DFT results

CdAgLiSiO$_4$ in No. 82
functional: r²SCAN+rVV10
shear modulus G: 27 GPa
modulus of elasticity: 73 GPa